Calculated properties

formula  space group  functional  average volume per atom [Å³/atom]
Y₂FeZn  P4/mmm  r2SCAN  22.0
C₁₈H₁₅FN₂O₂  P1̄  r2SCAN+rVV10  9.4
Cu₂AlSeS₂  Cc  r2SCAN  19.1
Rb2PbZn2Se4  C2/m  r2SCAN+rVV10  28.5
Cs₂AgBr₇  I4/mmm  r2SCAN+rVV10  34.4
Fe₂IrPd  P4/mmm  r2SCAN  13.6
BaPb₂Sn₃Se₆  C2/m  r2SCAN+rVV10  29.4
MoFe₁₄Ge  Cmmm  r2SCAN  12.1
YPt2Zn3  P6/mmm  r2SCAN  17.0
BaErFe₄O₇  C2  r2SCAN+U  13.6
YFeIrSi₂  I4̄m2  r2SCAN  15.8
C15H17Br2FeN2O3  P-1  r2SCAN+rVV10  10.2